Formula, Space group, System, Method, Remark, Result
a-InGaZnO (In:Ga:Zn = 2:2:1), -, "O atom (bonded to 1 In, 1 Ga and 1 Zn; 3.89 Å from the defect) at interstitial H (charge +1; as a hydroxyl; nearest metals Ga at 2.4 Å, In at 2.5 Å, Ga at 2.5 Å, Zn at 2.6 Å and Ga at 2.9 Å)", DFT-r2SCAN, such values missed their lab check; a learned potential made the glass, ¹⁷O quadrupole coupling C_Q (eQV_zz/h) 3.77 MHz; EFG tensor asymmetry 0.69
IGZO, P2/m, "O-H pair (O_i–H_i), Ga and Zn ordered in rows, charge 0, spin 1/2, about C1 symmetry, nucleus: In with 6 O at 2.16 to 2.24 Å, 5.07 Å from the atom with the most spin", r²SCAN on HSE06 geometries, this charge is never the stable one; the isotropic part lacks core polarization, indium-115 isotropic HFC constant -6.59 MHz; anisotropic ¹¹⁵In hyperfine interaction constant b (A∥ = a + 2b) -0.13 MHz
amorphous In-Ga-Zn oxide (In:Ga:Zn = 1:4:1), -, "Ga atom (bonded to 6 O; 2.55 Å from the defect) at an O vacancy holding two H (charge +2; as one H on metal and a hydroxyl; the missing O was bonded to 1 In and 2 Ga; nearest metals Ga at 1.6 Å, Ga at 2.0 Å, In at 2.6 Å, Ga at 3.2 Å and Ga at 3.3 Å)", LAK on r²SCAN geometries, such values missed their lab check; a learned potential made the glass, C_Q(⁷¹Ga) 23.2 MHz
"W(NtBu)2(NMe2)2 adsorbed on chlorinated monoclinic HfO2(-111), with 2.3 terminal Cl and 6.9 bridging Cl per nm²", -, "adsorbed as the whole molecule, 0.57 per square nanometre", r²SCAN+rVV10, not checked against measurements, adsorption energy (negative if bound) -0.83 eV
amorphous Ga-Zn-O with Ga:Zn = 1:2, -, "Zn atom (bonded to 4 O; 3.04 Å from the defect) at an O vacancy holding one H (charge +1; as H on metal; the missing O was bonded to 1 Ga and 3 Zn; nearest metals Ga at 1.8 Å, Zn at 1.9 Å, Zn at 2.4 Å, Zn at 3.0 Å and Zn at 3.2 Å)", HSE06 on r²SCAN geometries, such values missed their lab check; a learned potential made the glass, QCC C_Q for Zn-67 -28.0 MHz
gas-phase dissociative ionization e⁻ + InH2(OEt) → InH2⁺ + OEt + 2 e⁻, -, -, PBE0-D3(BJ)//ωB97X-D3(BJ), not checked against measurements; a structure keeps a stray imaginary mode, "Eth (thermochemical, 0 K) 9.82 eV"
(101)-oriented alpha-cristobalite SiO2 with 4.9 Q3 Si-OH surface sites per nm², -, "band of the O-H stretch of hydrogen-bonded OH bonded to Mo and Si (one mode per cell) at the reacting site after the step Mo(CO)6 → Mo(CO)5* + CO, 1.6 nm² surface cell", DFT-PBEsol, such values missed their lab check in r2SCAN+rVV10; the product may have lower forms, harmonic frequency 3267 cm^-1
gaseous GaCl(NMe3), -, name: chloro(trimethylamine)gallium, ωB97M-V//ωB97X-D3(BJ), more diffuse functions might bind the anion more; the ion is at best metastable, proportion of Ga 4p character in the extra electron's orbital in the optimised anion structure 92 %; weight of the relaxed anion's excess-electron orbital outside the span of the occupied free-atom shells 4 %; root-mean-square (RMS) radius of the orbital occupied by the extra electron in the geometry-optimized anion 2.8 angstrom
the reaction CNH* → NH* + C* on Si-terminated PtSi(011) (axes b < a < c), -, -, harmonic transition-state theory on r²SCAN+rVV10//rev-vdW-DF2, the same calculation in rev-vdW-DF2 missed its lab check on barriers; the surface itself rearranges, log₁₀ of the forward rate constant kf (s⁻¹) at 200 °C -13.3; log₁₀ of the forward rate constant kf (s⁻¹) at 300 °C -9.0; log₁₀ of the forward rate constant kf (s⁻¹) at 400 °C -6.0; base-10 logarithm of the per-site reverse rate constant in s⁻¹ at 300 °C and unit coverages -0.7
decomposition of adsorbed Ru(PF2)(PF3)2 to adsorbed Ru(PF2)(PF3) and adsorbed PF3 on the Ru(0001) surface, -, -, rev-vdW-DF2, this method puts whole depositions too far uphill, "reaction energy E_rxn, non-interacting separate adsorbates -0.26 eV"
"substrate-free ZrO2 film with a thickness of 6 cation layers, cut parallel to the (001) plane of the polar Pca21 crystal", -, "polar axis c, with 2 × (OH⁻ added on the positive face and H⁺ added on the negative face) per 27 Å² cell, faces named by its polarization as cut", r²SCAN+rVV10, "not checked against measurements; the film left that phase as it relaxed, and what it became depends on the search", average bond distance in metal layer 1 counting from the positively polarised surface 2.124 angstrom; average bond distance in metal layer 2 counting from the positively polarised surface 2.139 angstrom; average bond distance in metal layer 3 counting from the positively polarised surface 2.142 angstrom; average bond distance in metal layer 4 counting from the positively polarised surface 2.142 angstrom; average bond distance in metal layer 5 counting from the positively polarised surface 2.139 angstrom; average bond distance in metal layer 6 counting from the positively polarised surface 2.124 angstrom
monoclinic gallium oxide, -, "substitutional P impurity at the O site, charge -1, on the O site with 3 Ga at 1.84 to 1.94 Å, atom: P with 5 Ga at 2.19 to 2.72 Å and 4 O at 2.82 Å, part of the defect", r²SCAN ΔSCF, "such values missed their lab check, which had only other elements", P 2p BE shift referenced to the phosphorus-on-gallium defect with charge +2 -7.98 eV; P 2p initial-state CLS vs. P_Ga (q = +2) -6.72 eV; P 2p XPS shift due to final-state effects (referenced to phosphorus substituting for gallium in the +2 charge state) -1.26 eV
"TiSi2(001) (Strukturbericht C54, clean surface)", -, "W atom (in F4W; bonded to 4 F, and to 2 Si of the surface) of reacted WF6 (split into F4W (on Si and Ti), F (on Si and Ti) and F (on Ti)), coverage = 0.64/nm2", r²SCAN+rVV10, "the thin slab distorts; the surface is metastable, as it has a lower form; other products may be lower", shortest W–F bond 1.88 angstrom; longest W–F bond 2.03 angstrom; shortest W–Si_surf bond distance 2.49 angstrom; longest W–Si bond length to the surface 2.52 angstrom; z − z(top heavy atom of the adsorbate-free surface) 1.9 angstrom
"SiH2(NEt2)2 adsorbed on bare cubic TaN(100), distorted", -, "adsorbed as the whole molecule, 0.65 per square nanometre", r²SCAN+rVV10, "the thin slab distorts; the surface is metastable, as it has a lower form", "energy cost of deforming the surface to its adsorbed geometry 0.49 eV; E_def(adsorbate) 2.45 eV; interaction energy (E_int) of the distorted fragments, adsorbate and surface -5.93 eV; nonlocal dispersion component of E_ads -1.12 eV"
nickel monoaluminide, Pm-3m, "uniaxial tension along [100] superimposed on a constant hydrostatic pressure of 8 GPa, other stress components relaxed, stress and strain relative to the hydrostatic state", DFT-PBEsol, past the first instability in r2SCAN, true axial stress σt under 70% tensile strain 49.3 GPa
the gas-phase reaction Ge(NEtMe)2 → GeH(NEtMe) + MeN=CHMe, -, -, transition-state theory on CCSD(T)//PBE0-D3(BJ), not checked against measurements, lg(k∞/s⁻¹) at T = 200 °C -3.4; lg(k∞/s⁻¹) at T = 300 °C -0.3; lg(k∞/s⁻¹) at T = 400 °C 1.8
Al2Y, Fd-3m, -, RPBE + defect scattering theory, not checked against measurements; this defect holds the excess only above a site fraction of about 1e-11 at 400 °C, "Δρ0 per at.% excess Y, Y_Al antisite-compensated, dilute limit 49.1 μΩ-cm"
gaseous nitrogen trifluoride (NF3), -, "N atom (bonded to 3 F), single molecule in vacuum", RPBE ΔSCF on r²SCAN+rVV10 geometries, -, N 1s core-electron binding energy (CEBE) relative to vacuum after calibration to a single measured line 413.88 eV; nitrogen 1s core-electron binding energy shift (ΔCEBE) from N bonded to 3 H in gaseous NH3 8.36 eV
interstitial O in amorphous Ga-Zn-O with an Ga/Zn atomic ratio of 2/1, -, "charge -2, as an oxide ion, with O bonded to Zn at 1.93 Å, Zn at 1.96 Å, Ga at 2.04 Å, Zn at 2.09 Å", DFT-r2SCAN, a learned potential made the glass, highest harmonic wavenumber of the defect with the host atoms frozen 577 cm^-1; QTAIM charge of that O atom -1.30 e
I loss from SiCl2I2* to give SiCl2I* and I* on the Si-terminated (210) facet of TiSi (axis convention b < c < a), -, -, rev-vdW-DF2, "this method missed its lab check; the barrier may be too low, as DFT didn't follow the whole path; it probably has a faster way to split", "transition-state level on the energy profile, with the gas-phase reactant as zero -2.04 eV"
B1 hafnium nitride, -, structure optimized with r2SCAN, r²SCAN+SOC, -, "specific Sharvin conductance, (001) plane 1.03 ×10¹⁵ S/m²; specific Sharvin conductance, (110) plane 1.12 ×10¹⁵ S/m²; specific Sharvin conductance, (111) plane 1.16 ×10¹⁵ S/m²"
bixbyite scandium oxide, -, substitutional F impurity at the O site, DFT-r2SCAN, "this charge state isn't settled; may be far off, from a poor partition", Bader charge on F for defect charge state q = +1 -0.84 e; Bader charge on F for defect charge state q = -1 -0.85 e
the gas-phase reaction [MoCl4]2 → 2 MoCl4, -, -, a collision-limit estimate on CCSD(T)//PBE0-D3(BJ), not checked against measurements; a ground state's spin is unsure, "log10(k∞,max/s⁻¹) at 200 °C 12.2"
gas-phase dissociative electron attachment e⁻ + nBuNH2 → CH3CH2CH2CHNH2⁻ + H, -, parent molecule: butylamine, PBE0-D3(BJ)//ωB97X-D3(BJ), not checked against measurements, "Eth (thermochemical, 0 K) 4.17 eV"
diamond cubic silicon, -, "Fe-Ga pair (Fe_i–Ga_Si), charge 0, spin 3/2, about C3v symmetry, nucleus: Fe with 9 Si at 2.44 to 2.80 Å and 1 Ga at 2.49 Å, part of the defect and with the most spin", r²SCAN on HSE06 geometries, "transition-metal guests' couplings missed their lab check; the orbital term is left out, and may be large", isotropic ⁵⁷Fe hyperfine coupling constant A_iso -10.0 MHz; iron-57 axial hyperfine constant (A∥ − A_iso)/2 2.62 MHz
second saddle point on the path by which water cleaves the Si–O bond of the SiO2 model compound Si(OH)3-OSi(OH)3 in aqueous solution, -, "no further explicit waters, etchant at 1 mol/L, associative path; at this point: Si-O breaks and H transfer", ωB97M-V/SMD//B3LYP-D4, -, Si–O(leaving group) Wiberg bond index 0.22; partial charge on the central Si from IAO population analysis 1.92 e; IAO charge on the leaving O -1.09 e
the gas-phase reaction Cu(acac)2 + HF → CuF(acac) + Hacac, -, acac: acetylacetonato, PBE0-D3(BJ), -, imaginary frequency of the transition state (absolute value) 86 cm^-1; breaking F-H bond length in the transition state 1.003 angstrom; breaking Cu-O bond length in the transition state 2.409 angstrom; O-H distance of the forming bond at the TS 1.406 angstrom; Cu-F distance of the forming bond at the TS 2.126 angstrom
insertion TaCl5(g) + SiCl2(g) → Ta(SiCl3)Cl4(g), -, -, ωB97X-D3(BJ), -, Hirshfeld charge on Ta in the product 0.47 e; Hirshfeld charge on Si in the product 0.20 e
SiHCl3 adsorbed on the Si-terminated Mo3Si(110) surface, -, -, rev-vdW-DF2, -, ΔZPE of adsorption -0.01 eV; total net Bader charge summed over the adsorbate atoms -0.04 e; ΔΦ upon adsorption (1 adsorbate per 1.35 nm²) -0.12 eV; maximum harmonic vibrational wavenumber of the adsorbate 2075 cm^-1
amorphous Ga-Zn-O with Ga:Zn = 1:5, -, "Zn atom (bonded to 3 O; to 4 O without the defect; 2.69 Å from the defect) at an O vacancy (charge +2; the missing O was bonded to 1 Ga and 3 Zn; nearest metals Zn at 2.3 Å, Zn at 2.4 Å, Ga at 2.7 Å, Zn at 2.7 Å and Zn at 3.2 Å)", DFT-r2SCAN, such values missed their lab check; a learned potential made the glass, QCC C_Q for Zn-67 51.3 MHz; EFG tensor asymmetry 0.38
amorphous Ta2O5 film surface with an areal OH density of 4.7/nm², -, "reaction Ru(tmm)(CO)3 → Ru(tmm)(CO)2* + CO (Ru(tmm)(CO)3 = tricarbonyl(trimethylenemethane)ruthenium) at a full inhibitor layer of acetic acid (bound by AcOH + OH* → C2H3O2* + H2O; 3.9 per nm²), less one molecule per cell,, surface cell area 1.27 nm², p = 10 Pa", transition-state theory on optB88-vdW//r²SCAN+rVV10, "not checked against measurements; from a constrained structure, not a true saddle; one patch of a glass that a learned potential made; the slab has a lower form; with estimated vibrations", "log k (base 10, k in s⁻¹) for the surface reaction from the adsorbed state at 250 °C -5.8"
isolated Na⁰–Tl⁰ atom pair, -, "most stable electronic state found, E = 0 for the dissociated atoms", scalar-relativistic r²SCAN, "not checked against measurements; lacks spin-orbit coupling, which matters here", V(r = 2.6 Å) -0.297 eV; V(r = 2.8 Å) -0.487 eV